First-principles data

C_In in zinc-blende indium(III) phosphide (charge state -1, off-center C, free-carrier scattering neglected, defect concentration 1×10²⁰ cm⁻³) was studied in HSE06 (partly with r²SCAN force constants) + T-matrix and Boltzmann transport (remark: the same calculation in r2SCAN missed its lab check on dopants that give free carriers; the defect's scattering is probably a little low; rough, as its electronic state depends on the k-points), where its lattice thermal conductivity reduction at room temperature equals 70 % and its thermal resistivity increment ΔW (300 K) equals 33 m K/kW. The O_i–Ga_Zn complex in IGZO [P2/m] (ordered cation arrangement, net magnetization 0 μB (q = +1), 1 μB (q = 0), local-minimum rather than ground-state structure for q = +1) was studied in HISS (remark: a lower electronic state was found; one charge is never the lowest (negative U); the pair isn't bound at some charges; from an extrapolated curve; such values missed their lab check), where its Franck–Condon shift dFC in charge state 0, from the geometry of charge state +1 equals 4.94 eV. Within rev-vdW-DF2, a 5-atom Cu cluster on α-cristobalite SiO2(101) with 4.9 single silanols per nm² (lowest form found, unreacted with the surface) (remark: the same calculation in r2SCAN+rVV10 missed its lab check; may include a change of the surface itself; the intact adatom is only metastable; the flat form isn't level) is found to have an Eb/n relative to isolated adatoms (positive = attractive) of 1.43 eV and a single-atom removal energy, referenced to an isolated adatom on the surface of 1.66 eV. gaseous Co(MeCp)(CO) (name: carbonyl(methylcyclopentadienyl)cobalt) was studied in G0W0@ωB97X-D3(BJ)//ωB97X-D3(BJ) (remark: not checked against measurements), where its BE of occupied level 19 (levels counted from the highest, degeneracies grouped) equals 14.5 eV, its BE of occupied level 20 (levels counted from the highest, degeneracies grouped) equals 15.6 eV, its BE of occupied level 21 (levels counted from the highest, degeneracies grouped) equals 15.6 eV, its BE of occupied level 22 (levels counted from the highest, degeneracies grouped) equals 16.7 eV, its BE of occupied level 23 (levels counted from the highest, degeneracies grouped) equals 17.5 eV and its BE of occupied level 24 (levels counted from the highest, degeneracies grouped) equals 17.9 eV. Within RPBE on r²SCAN geometries, Be_Ti in Ti2AlC [P63/mmc] (remark: not checked against measurements) is found to have a solution energy of Be relative to bulk Be and bulk Ti of 2.74 eV. Ag_Ta in ferroelectric lithium tantalate [R3c] was studied in G₀W₀@r²SCAN + r²SCAN relaxation energies (remark: less sure for a partly filled d or f shell; a charge may not be stable; the host's gap is unsure; not converged with the cell's size; not checked against measurements), where its transition level ε(0/−1) measured from the VBM equals 1.84 eV. Within BEEF-vdW on rev-vdW-DF2 geometries, an ordered monolayer of the thiol C6H6S (R-SH → RS* + ½ H2, R = phenyl) on bare Cu(110) surface (packing density 3.72 molecules/nm², 1 per supercell) (remark: not checked against measurements; without the metal adatoms that real thiolates bind; a thicker slab binds a little more weakly) is found to have an average reaction energy per adsorbate (uncoated surface and gas as reference, negative = favourable) of -1.25 eV. Within ωB97M-V//ωB97X-D3(BJ), the gas-phase dissociative ionization e⁻ + CrCp(CO)2(NO) → CrCp(CO)2⁺ + NO + 2 e⁻ (remark: not checked against measurements; far from the other functionals; the double hybrid and the other functionals disagree) is found to have a thermodynamic energy threshold E_thr at 0 K of 8.39 eV. An O atom (bonded to 1 In, 1 Ga and 1 Zn; 3.12 Å from the defect) at an O vacancy holding one H (charge -1; as H on metal; the missing O was bonded to 2 In and 1 Ga; nearest metals Zn at 1.6 Å, Ga at 1.7 Å, In at 2.3 Å, In at 2.5 Å and In at 3.7 Å) in amorphous In-Ga-Zn oxide (In:Ga:Zn = 1:2:1) was studied in r2SCAN (remark: not checked against measurements; a learned potential made the glass; metals trap two of the electrons, and in HSE06 such forms are almost never as stable as charge +1; without the cell's charged background, about 0.2 eV higher per unit of positive charge; with the core hole its sign may differ), where its O 1s BE shift (initial state only) vs. mean O BE of the defect-free film equals -0.30 eV and its O 1s BE shift (initial state only, same atom, defective minus pristine) equals 0.03 eV. Within r²SCAN+rVV10//rev-vdW-DF2, the reaction Al(CH3CH(CH2)CH3)(acac)* → Al(acac)* + CH3CH(CH2)CH3* on Al/Cu-terminated η2-CuAl(001) (axes b < c < a) (acac: acetylacetonate) (remark: this method puts whole depositions too far uphill) is found to have a ΔE of reaction with adsorbates at infinite separation of 0.72 eV. Within r²SCAN ΔSCF on HSE06+D3(BJ) geometries, a Hf atom (bonded to 7 O at 1.78 to 2.57 Å; 1.8 Å from the defect's centre; 2.4 Å into the amorphous HfO2 from the interface) at an O dangling bond (backed by one Hf) (charge -1; 1.0 Å into the amorphous HfO2 from the interface) in a stack of a-HfO2-coated WSe2 monolayer (remark: atoms' shifts narrowly missed their lab check; one small model of the interface; the frozen core made Hf's shifts 21% too large in test molecules) is found to have a Hf 4f BE shift (reference: mean peak position inside the amorphous HfO2, defect absent) of -1.47 eV. An O atom (neighbours In at 2.12 Å (which has 6 O), In at 2.16 Å (6 O), In at 2.17 Å (6 O), In at 2.26 Å (5 O)) in amorphous In-Ga-Zn-O (In:Ga:Zn = 4:1:1) (pristine structure from quench run 5) was studied in HSE06 ΔSCF on r²SCAN geometries (remark: not checked against measurements; a learned potential made the glass), where its O 1s core-level binding energy shift relative to the O average in the defect-free film equals 0.11 eV. the reaction Ni(tmeda)Cl2* → NiCl2* + tmeda* on Al/Ni-terminated NiAl(110) precovered with 3.0 CH3CH(CH2)CH3 per nm² (1.64 nm² cell, tmeda: tetramethylethylenediamine) was studied in harmonic transition-state theory on r²SCAN+rVV10//rev-vdW-DF2 (remark: the same calculation in rev-vdW-DF2 missed its lab check on clean surfaces' barriers; the path may rise further; any barrier to entering the layer is left out; only an estimate, as no saddle converged; may be too fast, as any rise to the separated fragments isn't counted; may be bound too weakly, as this method favours another spin), where its log10 of the reactive sticking coefficient at 300 °C, neglecting site blocking by the layer equals -0.9. Within r2SCAN, F on O's site in amorphous In-Ga oxide (In:Ga = 1:5) (remark: a learned potential made the glass; not checked against measurements; a lower hop is often missed; one hop doesn't show how mobile it is) is found to have a σ(Em,min) over sites, F single hop, q = +1 of 0.62 eV. Ga_P in cubic gallium(III) phosphide (charge -1, spin 1/2, about Cs symmetry, nucleus: P with 4 Ga at 2.35 to 2.41 Å, 3.78 Å from the atom with the most spin, mean of 2 alike) was studied in HSE06 (remark: the isotropic part lacks core polarization), where its isotropic ³¹P hyperfine coupling constant equals 64.7 MHz and its anisotropic part of the ³¹P hyperfine tensor, (A∥ − a_iso)/2 equals 15.4 MHz. Within binary-encounter-Bethe (BEB) theory on G0W0 levels//ωB97X-D3(BJ), gaseous NEtMe (name: ethylmethylaminyl radical) (remark: not checked against measurements) is found to have an energy of the electron-impact ionisation cross-section maximum of 76 eV. Within ωB97M-V//r²SCAN+rVV10, the etch step (*Ge)3GeF + Cl2(g) → (*Ge)2GeClF + *GeCl (Cl2 breaking the Ge-Ge back bond) on mono-F-terminated Ge(111), one F per top-layer Ge (1.25 nm² supercell) (remark: not checked against measurements) is found to have a reaction energy ΔE = E(product) − E(separated reactants), most favorable site found of -0.43 eV. The V_O–W_Hf complex in HZO [Pc] (atomically ordered alloy, global-minimum geometry for each charge state q) was studied in DD-r²SCAN (remark: the supercell may bias an open shell's anisotropy; not checked against measurements), where its minimum principal component of the elastic dipole tensor, charge state +3, Fermi level at the valence band maximum (positive for expansion) equals -11.2 eV, its middle eigenvalue of the elastic dipole tensor, charge state +3, EF at the valence band maximum (positive for lattice expansion) equals -2.8 eV and its largest eigenvalue of the defect force-dipole tensor at charge +3, with the Fermi level at the valence band edge (positive when the defect expands the lattice) equals 5.1 eV. Within LAK on r²SCAN geometries, SiGe (F-43m) with Zn replacing 3.12% of the Ge atoms (7.3×10²⁰ cm⁻³) (ordered alloy phase, periodic dopants in the neutral charge state, undoped r2SCAN lattice vectors, spin-orbit effects omitted) (remark: not checked against measurements) is found to have a conduction valley offset ΔEL from the band edge (undoped host) of 0.451 eV and a doping-induced shift of the L valley relative to the conduction band edge of 0.012 eV. C on O's site next to Sr on Hf's site in monoclinic HfO2 [P21/c] (in its lowest form at each charge) was studied in HSE06 (remark: the supercell may bias an open shell's anisotropy; its two charges lie on unlike sites or axes; not checked against measurements), where its defect level E(-1/-2) − Ev, hydrostatic strain with ΔV/V₀ = -1.5% equals 3.691 eV, its defect level E(-1/-2) − Ev, hydrostatic strain with ΔV/V₀ = +1.5% equals 3.628 eV, its defect level E(-1/-2) − Ev, (001) biaxial strain of -2% equals 3.533 eV, its CTL (-1/-2) referenced to the valence band edge at -1% strain, uniaxial loading along [100] equals 3.581 eV and its CTL (-1/-2) referenced to the valence band edge at +1% strain, uniaxial loading along [100] equals 3.762 eV. Within G0W0@ωB97X-D3(BJ)//ωB97X-D3(BJ), gaseous RuI2 (name: ruthenium diiodide) (remark: not checked against measurements) is found to have a BE of occupied level 1 (levels counted from the highest, degeneracies grouped) of 9.4 eV, a BE of occupied level 2 (levels counted from the highest, degeneracies grouped) of 9.6 eV, a BE of occupied level 3 (levels counted from the highest, degeneracies grouped) of 9.7 eV, a BE of occupied level 4 (levels counted from the highest, degeneracies grouped) of 10.0 eV, a BE of occupied level 5 (levels counted from the highest, degeneracies grouped) of 10.3 eV and a BE of occupied level 6 (levels counted from the highest, degeneracies grouped) of 10.3 eV. Re_Ga in GaAl7N8 [Cm] (atomically ordered alloy) was studied in DD-RSH-CAM, where its maximum stable charge state, q_max equals 4 e. Within DD-r²SCAN, Hf on Si's site next to Mg on Si's site in beta-Si3N4 [P63/m] (in its lowest form at each charge) (remark: not checked against measurements) is found to have an Ω_rel for q = -2 with EF at the valence-band maximum of 20.7 Å3, an Ω_rel for q = -2 with EF at the conduction-band minimum of 16.2 Å3, a dE_f/dε_∥ ((001) biaxial strain, tension positive, charge state -2, EF = E_VBM) of -392 meV/%, a rate of change of the formation energy with uniaxial-stress tensile strain along [100], q = -2, Fermi energy at the valence band edge, lowest value over orientations of -224 meV/% and a max. dE_f/dε over orientations (uniaxial stress ∥ [100], tensile ε > 0, q = -2, EF = E_VBM) of -28 meV/%. Within ωB97M-V//ωB97X-D3(BJ), the gas-phase dissociative ionization e⁻ + La(NMe2)2(OH) → La(NMe2)2 + OH⁺ + 2 e⁻ (remark: not checked against measurements) is found to have a thermodynamic energy threshold E_thr at 0 K of 18.25 eV. Within rev-vdW-DF2, Al(N(CH3)2)Cl* ⟶ Al(N(CH3)2)* + Cl* over the Al termination of D023-type ZrAl3(110) is found to have a breaking Al-Cl bond distance at the TS of 3.43 Å, an imaginary frequency of the transition state (magnitude, rigid slab) of 49 cm-1, a net Bader charge of the adsorbate at the transition state of -1.29 e and a zero-point energy correction to the forward activation energy of -0.02 eV. Within optB88-vdW//rev-vdW-DF2, HfN(100), Hf/N-terminated: cyclo[CH2CH2CH2CH2CH]* → cyclo[CH2CH2CH2CHCH]* + H* (remark: not checked against measurements) is found to have a ΔE of reaction with adsorbates at infinite separation of 0.05 eV. Within TASK, an O vacancy with added NH near the interface of amorphous HfO2 on amorphous Al2O3 (0.1 Å into the amorphous Al2O3 from interface 1) (remark: one site in one model; shallow levels aren't counted; the passivant doesn't stay bonded at the defect; includes a wider rearrangement of the stack; a more oxidized form may be more stable) is found to have a lowest-formation-energy charge state with the Fermi level at the valence band edge of amorphous HfO2 of 6 e and a most stable charge state when EF lies at the CBM of a-HfO2 of -2 e. Al substituting for Hf in amorphous HfO2 sandwiched between Ru(0001) electrodes (within the amorphous HfO2 layer, d = 5.5 Å from the electrode's outermost plane, interface 1, 8 O neighbours, 10.5×10¹³ cm^-2) was studied in r2SCAN (remark: one site in one model), where its stable charge state for EF at the electrode Fermi level equals -1 e, its defect-induced gain in Bader electrons of the electrode equals -0.38, its QTAIM atomic charge of Al equals 2.60 e and its nearest-neighbor distance of the Al atom, to O equals 1.870 Å. the aqueous-phase hydrolysis of the Si-O linkage by H3O⁺ in the Si(OSiH3)(OH)2-OH cluster representing SiO2 (associative attack at 1 molar etchant, with 3 more water molecules included explicitly) was studied in r²SCAN-D4/SMD//B3LYP-D4 (remark: this method missed its lab check; probably too high, as the hydronium must stay beside the bond), where its free energy of activation ΔG_act (25 °C, max. rise from reactants or any prior minimum) equals 66.2 kJ mol⁻¹ and its log10(k_Eyring/s⁻¹) per bond at 25 °C with 1 mol/L etchant equals 1.2. The reaction OH* + HCOOH → O2CH* + H2O (surface group's replacement) on hydroxylated bixbyite In2O3(111), with 3.4 bridging OH per nm² (1.78 nm² cell) was studied in r²SCAN+rVV10 (remark: not checked against measurements; a more strongly bound state lies off this path), where its adsorption energy before reaction, E(adsorbed) − E(separated) equals -0.95 eV. Within RPBE ΔSCF on r²SCAN+rVV10 geometries, a surface Mo atom (bonded to H and 10 Mo; level with the adsorbate-free surface's top heavy atom) beside intact adsorbed Hf(NEt2)4 on clean Mo(110) surface (coverage = 0.65/nm2) (remark: its lab check passed, but had no case like this) is found to have a Mo 3d5/2 BE (vs. EF, one-point calibration to experiment) of 227.63 eV and a Mo 3d5/2 binding energy shift relative to the substrate peak of -0.26 eV. K_i in cubic aluminum antimonide was studied in DD-RSH-CAM + a hydrogenic model with r²SCAN's band mass (remark: a lower state may be missing; spin-orbit coupling matters here, and is left out; this method missed its lab check), where its transition level ε(+1/0) measured from the VBM equals 1.76 eV and its transition level ε(+1/0) measured down from the CBM equals 0.03 eV.